Calculated properties

Fm-3m Al(100) on top of I-42m Cu2ZnSiTe4(001) by r2SCAN+rVV10 (remark: this method failed a lab check: work of separation) -> interface separation energy 0.953 J m-2
Fm-3m BaO(100) on Pbam Ca2SnO4(010) by r2SCAN+rVV10 -> interface separation energy 1.25 J m-2, closest atomic contact across the interface 2.05 Å, interface dipole Δ -2.48 eV
Pm-3m CsPbBr3(110) on top of Fd-3m Ge(100), lattice match 4 by r2SCAN+rVV10 -> interface separation energy 0.620 J m-2, closest atomic contact across the interface 2.51 Å, interface dipole Δ -0.324 eV
P-3m1 BaMg2Sb2(0001) on top of F-43m ZnTe(110) by r2SCAN+rVV10 -> interface separation energy 0.505 J m-2, closest atomic contact across the interface 2.70 Å, interface dipole Δ -0.733 eV